{"compound": "tantalum niobium nitride Ta5NbN6", "space_group": "No. 44", "system": "(001) biaxial strain, ε = +1.6%", "method": "PBE", "maximum first-shell bond length around niobium [angstrom]": 2.073, "(001) out-of-plane strain [%]": -1.101}
{"compound": "cadmium zinc tin oxide CdZnSn2O6", "space_group": "No. 146", "system": "under biaxial strain of +1.5% in the (10-10) plane, other dimensions fixed", "method": "LDA", "average in-plane stress (σ_xx + σ_yy)/2 (tensile > 0) [GPa]": 4.903}
{"compound": "S", "space_group": "No. 152", "system": "under biaxial strain of +2.4% in the (11-20) plane, other dimensions fixed", "method": "HSE06@PBE", "theoretical E_g^dir [eV]": 2.808}
{"compound": "2H-SiC", "space_group": "P63mc", "system": "+0.5% uniaxial strain along [0001]", "method": "PBE", "lowest ω_opt(Γ) (< 0 if imaginary) [cm-1]": 257.3, "orientationally averaged electronic relative permittivity ε_r,∞": 7.095, "experimental value": "unstrained SiC (2H, P63mc): electronic permittivity = 6.84 (along c)"}
{"compound": "I3Sb", "space_group": "No. 148", "system": "same cell size and shape as AsI3", "method": "rev-vdW-DF2", "theoretical E_g^dir [eV]": 1.898, "experimental value": "unstrained I3Sb (R-3): band gap = 2.3 eV"}
{"compound": "copper manganese oxide CuMnO2", "space_group": "No. 2", "system": "uniaxial [001] strain of +3%, laterally clamped", "method": "PBE", "net magnetic moment μ [μB per atom]": 0.00}
{"compound": "intermetallic ScHf2Nb", "space_group": "No. 25", "system": "(001) biaxial strain, ε = +0.75%", "method": "PBE", "unit-cell parameter a [angstrom]": 3.141, "b [angstrom]": 5.026, "c [angstrom]": 5.505, "density ρ [g/cm3]": 9.454, "⟨d_NN⟩ [angstrom]": 3.066, "shortest center-to-vertex distance in the Hf coordination polyhedron [angstrom]": 3.040}
{"compound": "CdF3H3Sn", "space_group": "No. 47", "method": "PBE", "remark": "doubtful: it includes the strain energy of another functional's geometry", "ΔH_f [eV atom⁻¹]": -0.92}
{"compound": "Cd2BiTaO6", "space_group": "R-3", "system": "-3% biaxial strain in the (0001) plane", "method": "MACE-MPA-0 (machine-learned potential)", "energy relative to the unstrained structure [meV per atom]": 17.92, "average in-plane stress (σ_xx + σ_yy)/2 (tensile > 0) [GPa]": -4.733}
{"compound": "BiHfLiO6Sr", "space_group": "No. 216", "method": "optB88-vdW", "remark": "doubtful", "hole conductivity effective mass (directional harmonic mean) [mₑ]": 1.458}
{"compound": "S2Se2SnW", "space_group": "No. 156", "method": "optB88-vdW", "theoretical band gap E_g [eV]": 0.00}
{"compound": "CaGaNbO6Sr", "space_group": "No. 82", "method": "PBEsol", "remark": "doubtful", "hole conductivity effective mass (directional harmonic mean) [mₑ]": 2.020}